Computed values

YScGeSiO7 (P1, No. 1) | optB86b-vdW (remark: doubtful: it includes the strain energy of another functional's geometry) | E_mix (ref. Y2GeSiO7 and Sc2GeSiO7, both Cm): -6.238 meV/atom